Within HSE06 hybrid DFT, the point defect Sb_{Ba} in rhombohedral barium titanium oxide [R3m] (remark: this charge state isn't settled) is found to have a nearest-neighbor Sb-O distance (charge state +3) of 1.93 Å, a Sb off-site displacement, q = +3 of 0.99 Å, a nearest-neighbor Sb-O distance (charge state +1) of 2.11 Å and a Sb off-site displacement, q = +1 of 0.77 Å.